Task: estimate the r²SCAN+rVV10 result for KHC2O in P-1, triclinic.
Answer: shear modulus 22 GPa and Young's modulus E 56 GPa

Q: What does r²SCAN give for Hf3ZrSi4O16 in P-4m2?
A: The shear modulus is 112 GPa and the Young's modulus E is 291 GPa.